Computed values

At the DFT (r2SCAN) level, Ga2TeSe2 [Cc] shows a calculated min. direct gap of 1.58 eV.

According to hybrid DFT (HSE06), strontium beryllium hydride (SrBeH<sub>4</sub>) [I4<sub>1</sub>/amd, no. 141] has a calculated min. direct gap of 4.02 eV.